First-principles data

## Ti₃MoAl₈ (Imm2), [100] axis strained uniaxially by -2%
EAM (force field) results
mean atomic volume: 17.0 Å³ per atom

## Cd₂Bi (P6₃/mmc), P = 6 GPa
GGA-PBEsol results
remark: doubtful
density of states within about 0.2 eV of the Fermi energy: 0.446 states/eV per atom